Calculated properties

formula & space group & system & functional & remark & E$_{b}$ (positive if bound) [eV] \\
\hline
Ru & P63/mmc & W-H pair (W on Ru's site and interstitial H), 96-site supercell, 3.32 Å apart, sharing 3 host neighbours, H beside 6 Ru & RPBE on rescaled r²SCAN geometries & not checked against measurements & 0.020 \\
Mo (molybdenum) & Im-3m & Ru-S complex formed by replacing two Mo atoms with one Ru and one S, 108-site supercell, 3.00 Å apart on lattice sites 2.73 Å apart, no shared host neighbours & PBEsol on rescaled r²SCAN geometries & the same calculation in r2SCAN missed its lab check on indium's pairs in Cu and Ag & 0.326 \\